Computed values

Compound	System	Method	Remark	Result
SiO₂(101) (α-cristobalite, single SiOH: 4.9 nm⁻²)	surface O atom (bonded to Si, and to Ge of the adsorbate; 0.1 Å above the adsorbate-free surface's top heavy atom) beside the adsorbed product of the step O-Ge(OEt)3* + Sb(SiMe3)3 → O-Ge(OEt)2(Sb(SiMe3)2)* + SiMe3(OEt) (earlier: Ge(OEt)4 binds at O-H and loses OEt as EtOH), adsorbed at a surface density of 0.61 × 10¹⁴ per cm²	r2SCAN+rVV10	the product may have lower forms	interatomic distance between bonded O and Si atoms 1.61 Å; O–Ge bond length to the adsorbate 1.77 Å
Si(100)-(2×1), with one OH and one H on each dimer, and every OH on the same side of the row	surface O atom (bonded to Si, and to Hf of the adsorbate; 0.2 Å above the adsorbate-free surface's top heavy atom) beside reacted Hf(NEt2)4 (turned into C16H41HfN4 (with H from the slab, on O)), coverage 0.42 per nm²	r2SCAN+rVV10	the surface is metastable, as it has a lower form; other products may be lower	interatomic distance between bonded O and Si atoms 1.62 Å; O–Hf bond length to the adsorbate 2.08 Å